First-principles data

crystal & space group & case & functional & remark & result \\
\hline
Fe$_6$GaIn & P4/mmm & - & DFT-PBEsol & - & single-crystal elastic constant C13 163.8 GPa; single-crystal elastic constant C33 212.0 GPa; single-crystal elastic constant C44 128.1 GPa; maximum spin magnetic moment on a single atom 2.434 μ_B; Poisson's ratio (Voigt–Reuss–Hill average) 0.330 \\
CdZnSnO4 & Pmma & -2% uniaxial strain along [001] & DFT-r2SCAN & - & theoretical smallest direct gap 1.228 eV \\
Sn3GeSi2 & C222 & - & SCAN & doubtful & electron effective mass 0.02 mₑ \\
Pd$_7$Hg & Fm$\bar{3}$m & - & OFR2 & doubtful & density of states N(E) averaged over approximately E$_F$ ± 0.2 eV 1.602 states/eV per atom \\
Ge$_8$H$_{24}$N$_6$NiO$_4$ & P$\bar{1}$ & - & LDA+U & - & cell volume per atom 10.8 Å³/atom \\
Cr$_3$W$_6$Mo$_2$ & C2/m & - & DFT-PBEsol & without LO-TO splitting & highest Γ-point phonon frequency 265 cm-1 \\
Cd$_5$S$_3$Se$_2$ & Immm & under +2.25% shear between [001] and [100] & DFT-PBEsol & - & density of states N(E) averaged over approximately E$_F$ ± 0.2 eV 0.201 states/eV per atom; energy relative to the unstrained structure 1.437 meV per atom; shear component of the stress tensor 0.994 GPa \\
BaAg2IrF8 & P2/m & +4.5% biaxial strain in the (100) plane & optB88-vdW & - & theoretical band gap E$_g$ 0.00 eV \\
InGaNAs & Cm & - & DFT-r2SCAN & - & formation energy -0.16 eV atom⁻¹ \\
MgHgSeTe & Pmm2 & - & DFT-PBEsol & - & volumetric mass density 5.852 g/cm3; mean nearest-neighbour (NN) spacing 2.662 Å; a 4.451 Å; lattice parameter b 4.472 Å; unit-cell parameter c 6.151 Å; mean Mg-site bond distance (CN = 4) 2.681 Å \\
Hf5W4 & I4/mmm & - & PET-OMAD-S (machine-learned potential) & - & bulk modulus 140 GPa \\
Zr$_2$InN & P6$_3$/mmc & +1.6% biaxial strain in (0001), no Poisson relaxation & r²SCAN+rVV10 & - & density of states N(E) averaged over approximately E$_F$ ± 0.2 eV 0.419 states/eV per atom; energy relative to the unstrained structure 8.689 meV per atom; average in-plane normal stress (+ tensile, − compressive) 4.924 GPa \\